First-principles data

| formula | symmetry | functional | valence-band spin splitting [meV] | coefficient α of the SOC-induced valence-band spin splitting [eV Å] | SOC-induced conduction-band spin splitting [meV] |
|---|---|---|---|---|---|
| Pb<sub>2</sub>HIO<sub>6</sub> | P1 | r2SCAN with spin–orbit coupling | 2 | 0.21 | 0.00 |